Compound  Space group  Case  Theory  Unit cell dimension a [Å]  b [Å]  Lattice parameter c [Å]  Theoretical density [g/cm^3]  Average nearest-neighbor distance [Å]  Minimum first-shell distance around Mn [Å]
MnFePtNi  Cmmm  at 3 GPa  LDA  7.126  10.03  2.558  13.25  2.349  2.102